First-principles data

At the PBEsol on HSE06 geometries level, Mn at a substitutional site in diamond cubic silicon (charge +1, spin 1, about Td symmetry, nucleus: Si with 4 Si at 2.36 Å, 7.69 Å from the atom with the most spin, mean of 12 alike) (remark: may be spin-contaminated; the isotropic part lacks core polarization) shows a ²⁹Si a_iso of 0.58 MHz and a silicon-29 dipolar hyperfine coupling constant (A∥ − A_iso)/2 of 0.49 MHz.

According to r²SCAN on HSE06 geometries, Cr incorporated on the Si sublattice in 4H-silicon carbide (P6_3mc) (4H polytype, charge +1, spin 1/2, on the hexagonal site of Si, about C1 symmetry, nucleus: Si with 4 C at 1.87 to 1.91 Å, 3.1 Å from the atom with the most spin, the higher in isotropic coupling's size of 2 such) (remark: the isotropic part lacks core polarization) has a ²⁹Si a_iso of -18.4 MHz and a silicon-29 dipolar hyperfine coupling constant (A∥ − A_iso)/2 of -2.18 MHz.